Computed values

Mg₁₄YCa (P4/mmm) by r²SCAN => minimum Mg–Mg interatomic distance 3.07 Å, d_NN(Y–Mg) 3.24 Å, d_NN(Ca–Mg) 3.27 Å
Rh₃YAs₂ (C2/m) by r²SCAN => d_NN(Rh–As) 2.35 Å, d_NN(Y–As) 3.01 Å
Ni₃Co (I4/mmm) by r²SCAN => d_NN(Co–Ni) 2.45 Å, minimum Ni–Ni interatomic distance 2.45 Å
SnZrHfN (P-6m2) by r²SCAN => d_NN(Hf–N) 2.23 Å, d_NN(Zr–N) 2.31 Å, d_NN(Hf–Sn) 3.03 Å, d_NN(Zr–Sn) 3.07 Å
KCa3(CO3)4 (R32) by r²SCAN => d_NN(C–O) 1.27 Å, d_NN(Ca–O) 2.29 Å, d_NN(K–O) 2.72 Å
NbSeO₅ (P1) by r²SCAN+rVV10 => d_NN(Se–O) 1.61 Å, d_NN(Nb–O) 1.71 Å
PtIr₃Sc₂Si₄ (P-4m2) by r²SCAN => d_NN(Ir–Si) 2.30 Å, d_NN(Pt–Si) 2.42 Å, d_NN(Sc–Ir) 3.02 Å
MnCr₃V₆ (P2₁/m) by r²SCAN => d_NN(V–Mn) 2.49 Å, d_NN(V–Cr) 2.50 Å, minimum V–V interatomic distance 2.52 Å